{"compound": "WC", "space_group": "P-6m2", "system": "dissolved Zn, rich limits set by the pure elements or spontaneous vacancies, ignoring other compounds", "method": "optB86b-vdW on r²SCAN geometries", "remark": "the same calculation in r2SCAN missed its lab check", "equilibrium activation energy for diffusion by the W vacancy mechanism, relative to its most stable site (W-rich limit) [eV]": 9.16, "equilibrium Ea for C-vacancy-assisted diffusion from the ground-state site, W-rich [eV]": 5.96, "equilibrium Ea for W-vacancy-assisted diffusion from the ground-state site, C-rich [eV]": 8.67, "equilibrium activation energy for diffusion by the C vacancy mechanism, relative to its most stable site (C-rich limit) [eV]": 7.43}
{"compound": "tetragonal tungsten silicide", "space_group": "No. 139", "system": "Sc solute, chemical potentials bounded by the elemental phases or spontaneous vacancy formation, competing compounds not considered", "method": "PBEsol on r²SCAN geometries", "remark": "the same calculation in r2SCAN missed its lab check; may not be converged with the cell's size; this route is in doubt", "equilibrium activation energy for diffusion by the W vacancy mechanism, relative to its most stable site (W-rich limit) [eV]": 9.80, "equilibrium Ea for W-vacancy-assisted diffusion from the ground-state site, Si-rich [eV]": 8.42}
{"compound": "trigonal tungsten hemicarbide", "space_group": "No. 162", "system": "Ir solute, chemical potentials bounded by the elemental phases or spontaneous vacancy formation, competing compounds not considered", "method": "optB86b-vdW on r²SCAN geometries", "remark": "the same calculation in r2SCAN missed its lab check", "equilibrium activation energy for diffusion by the W vacancy mechanism, relative to its most stable site (W-rich limit) [eV]": 4.12, "equilibrium Ea for W-vacancy-assisted diffusion from the ground-state site, C-rich [eV]": 4.04}